DFT results

## amorphous Si$_{3}$N$_{4}$ with surface densities of 4.3 NH$_{2}$ and 4.3 NH per nm², reaction Mo(CO)6 → Mo(CO)5* + CO at a full inhibitor layer of benzenethiol (bound by PhSH + NH2* → C6H5S* + NH3; 3.4 per nm²), less one molecule per cell,, 1.16 nm² supercell
optB88-vdW//r2SCAN+rVV10 results
remark: not checked against measurements; an unconfirmed saddle; its edge-sharing tetrahedra may be unusually reactive; one patch of a glass that a learned potential made; the slab has a lower form
transition-state energy (relative to the separated reactants): 0.69 eV
activation barrier (from the adsorbed state): 1.36 eV
shift of the transition-state energy by the inhibitor (inhibited less uninhibited surface, each at its best site): 0.26 eV

## model SiOCH: methylated a-SiO$_{2}$, 2.8 Si-CH$_{3}$ nm⁻², 1.4 OH nm⁻², reaction Ru(chd)(CO)3 → Ru(chd)(CO)2* + CO (Ru(chd)(CO)3 = tricarbonyl(1,3-cyclohexadiene)ruthenium) at a full inhibitor layer of acetic acid (bound by AcOH + OH* → C2H3O2* + H2O; 0.7 per nm²), 1.45 nm² supercell
HSE06-D3(BJ)//r2SCAN+rVV10 results
remark: not checked against measurements; an unconfirmed saddle; one patch of a glass that a learned potential made; the slab may have a lower form
transition-state energy (relative to the separated reactants): 0.93 eV
activation barrier (from the adsorbed state): 1.59 eV
shift of the transition-state energy by the inhibitor (inhibited less uninhibited surface, each at its best site): 0.01 eV

## amorphous Al$_{2}$O$_{3}$ film surface with an areal OH density of 7.2/nm², reaction O-H* + MoCl5 → O-MoCl4* + HCl at a full inhibitor layer of benzotriazole (bound by benzotriazole + OH* → C6H4N3* + H2O; 3.6 per nm²), less one molecule per cell,, 1.11 nm² supercell
HSE06-D3(BJ)//r2SCAN+rVV10 results
remark: not checked against measurements; from a constrained structure, not a true saddle; one patch of a glass that a learned potential made; the slab has a lower form; the true top may be higher
transition-state energy (relative to the separated reactants): -0.52 eV
activation barrier (from the adsorbed state): 1.02 eV
shift of the transition-state energy by the inhibitor (inhibited less uninhibited surface, each at its best site): 0.93 eV

## bare tungsten(110), reaction Hf(OtBu)4 → C16H35HfO4* + H* (by C-H scission; Hf(OtBu)4 = tetrakis(tert-butoxo)hafnium) at a full inhibitor layer of butanal (bound by butanal → C4H7O* + ½ H2; 4.0 per nm²), less one molecule per cell,, 1.48 nm² supercell
optB88-vdW//r2SCAN+rVV10 results
remark: not checked against measurements
transition-state energy (relative to the separated reactants): -0.30 eV
activation barrier (from the adsorbed state): 1.15 eV
shift of the transition-state energy by the inhibitor (inhibited less uninhibited surface, each at its best site): 2.06 eV
reaction energy (from the separated reactants to the adsorbed products): -1.13 eV

## amorphous HfO$_{2}$ film surface with an areal OH density of 6.7/nm², reaction Hf(NMe2)4 → HfC8H24N4(H)* (in which the surface's O-H bond parts, with what it took from the surface in brackets; Hf(NMe2)4 = tetrakis(dimethylamido)hafnium) at a full inhibitor layer of pyrrole (bound by pyrrole + OH* → C4H4N* + H2O; 3.3 per nm²), less one molecule per cell,, 1.19 nm² supercell
rev-vdW-DF2//r2SCAN+rVV10 results
remark: not checked against measurements; from a constrained structure, not a true saddle; one patch of a glass that a learned potential made
transition-state energy (relative to the separated reactants): -1.29 eV
shift of the transition-state energy by the inhibitor (inhibited less uninhibited surface, each at its best site): 0.59 eV

## bare ruthenium(0001), reaction HfCp2Cl2 → Hf(C5H5)2Cl* + Cl* (HfCp2Cl2 = dichlorobis(cyclopentadienyl)hafnium) at a full inhibitor layer of acetic acid (bound by AcOH → C2H3O2* + ½ H2; 7.6 per nm²), less one molecule per cell,, 1.57 nm² supercell
r2SCAN+rVV10 results
remark: not checked against measurements; an unconfirmed saddle
transition-state energy (relative to the separated reactants): 1.20 eV
activation barrier (from the adsorbed state): 1.69 eV
shift of the transition-state energy by the inhibitor (inhibited less uninhibited surface, each at its best site): 3.45 eV

## clean TiN(100) surface, reaction Ru(EtCp)2 → C14H17Ru* + H* (by C-H scission, on the surface's metal atoms; Ru(EtCp)2 = bis(ethylcyclopentadienyl)ruthenium), 1.16 nm² supercell
rev-vdW-DF2//r2SCAN+rVV10 results
remark: r2SCAN+rVV10 missed its lab check on barriers; crowded by its periodic images
transition-state energy (relative to the separated reactants): 0.49 eV